## MgRh2Si [Cmcm], neutral Rh vacancy, 24-atom cell, from the pure elements
hybrid DFT (HSE06) results
remark: doubtful: it includes the strain energy of another functional's geometry
E_f: 2.25 eV

## CaCuF6 [R-3], neutral Cu-site vacancy, 32-atom supercell, elemental reference states
hybrid DFT (HSE06) results
remark: doubtful: it includes the strain energy of another functional's geometry
E_f: 6.92 eV

## Au4Ag3Bi [Pmma], neutral Au-on-Ag antisite (site 1 of 3), 32-atom cell, from the pure elements
DFT (r2SCAN) results
E_f: 0.10 eV

## FeNbF6 [Fm-3m], neutral Fe-on-Nb antisite, 32-atom cell, from the pure elements
DFT (r2SCAN) results
remark: doubtful: the run may have ended in a false, metastable or unconverged electronic or spin state
E_f: 1.85 eV

## Ru15Rh [Amm2], neutral Rh-on-Ru antisite defect (site 11 of 11), 48-atom supercell, Ru-rich conditions
optB88-vdW results
remark: doubtful: it includes the strain energy of another functional's geometry
E_f: -0.04 eV

## Ta3Ni [Pm-3n], neutral interstitial N, 32-atom supercell, Ni-rich conditions
WC results
remark: doubtful: it includes the strain energy of another functional's geometry
E_f: -1.32 eV

## SrMnP [P4/nmm], neutral Sr vacancy, 24-atom cell, from the pure elements
SCAN+rVV10 results
remark: doubtful: it includes the strain energy of another functional's geometry
E_f: 2.12 eV

## FrCuCl3 [C2/c], neutral Cu-site vacancy, 30-atom supercell, elemental reference states
DFT (LDA) results
remark: doubtful: it includes the strain energy of another functional's geometry
E_f: 2.13 eV

## SrPt2Zn3 [P6/mmm], neutral interstitial O, 36-atom supercell, elemental reference states
DFT (PBEsol) results
remark: doubtful
E_f: -2.76 eV

## Pd2Te3 [P-3m1], neutral Pd-site vacancy (7-fold site), 30-atom supercell, Te-rich conditions
PET-OMAD-S (machine-learned potential) results
E_f: 0.28 eV

## PtPd12Sn3 [P4/mmm], neutral Pd vacancy (site 3 of 5), 32-atom cell, from the pure elements
DFT (r2SCAN) results
E_f: 1.04 eV

## B3PAsSb [Cm], neutral Sb-site vacancy, 36-atom supercell, elemental reference states
DFT (LDA) results
remark: doubtful: it includes the strain energy of another functional's geometry
E_f: 4.72 eV

## NaTl2MnCl6 [I4/m], neutral Tl interstitial, 30-atom supercell, elemental reference states
r²SCAN+rVV10 results
E_f: -0.11 eV

## YAuSi [Pnma], neutral O interstitial, 24-atom cell, from the pure elements
BEEF-vdW results
remark: doubtful: it includes the strain energy of another functional's geometry
E_f: -3.27 eV

## In8P4As3Sb [Cm], neutral In-site vacancy (site 3 of 8), 32-atom supercell, elemental reference states
r²SCAN+D4 results
remark: doubtful
E_f: 4.29 eV

## Sr4Mg3Al [P4/mmm], neutral Al interstitial, 32-atom supercell, elemental reference states
r²SCAN+SOC results
remark: doubtful: it includes the strain energy of another functional's geometry
E_f: 0.98 eV

## Hf3Zr3AlBi2 [P-62m], neutral Al-on-Bi antisite defect, 27-atom supercell, elemental reference states
LAK results
remark: doubtful: it includes the strain energy of another functional's geometry
E_f: -0.19 eV

## Zr6BiSb [Pm-3], neutral Bi interstitial, 32-atom supercell, elemental reference states
MACE-MPA-0 (machine-learned potential) results
E_f: 3.41 eV

## Ag3As2O8 [P-1], neutral Ag vacancy (4-fold site), 26-atom cell, from the pure elements
DFT (r2SCAN) results
E_f: 2.30 eV

## CaLa2CoO6 [R-3], neutral interstitial F, 30-atom supercell, elemental reference states
DFT (PBEsol) results
E_f: -1.04 eV

## Ba2GaAl4Si3 [P-4m2], neutral Ba-site vacancy, 30-atom supercell, elemental reference states
DFT (PBEsol) results
E_f: 2.53 eV

## BaPt4Al6 [P-6m2], neutral Pt vacancy (8-fold site), 33-atom cell, from the pure elements
DFT (PBEsol) results
E_f: 2.85 eV

## InGaAlP3 [P2_1], neutral P-on-Ga antisite defect, 24-atom supercell, elemental reference states
DFT (LDA) results
remark: doubtful: it includes the strain energy of another functional's geometry
E_f: 2.45 eV

## RbCrSnSe4 [Pm], neutral Se-site vacancy (site 2 of 4), 28-atom supercell, elemental reference states
hybrid DFT (HSE06) results
remark: doubtful: it includes the strain energy of another functional's geometry
E_f: 1.89 eV